First-principles data

- alpha-alumina, H-vacancy pair (H$_\text{i}$–V$_\text{Al}$), charge -1, spin 1/2, about C1 symmetry, nucleus: Al with 6 O at 1.84 to 1.99 Å, 1.87 Å from the atom with the most spin: r2SCAN on HSE06 geometries (remark: the isotropic part lacks core polarization) ²⁷Al isotropic hyperfine coupling constant -18.5 MHz, ²⁷Al anisotropic hyperfine constant b (A∥ = a + 2b) 1.02 MHz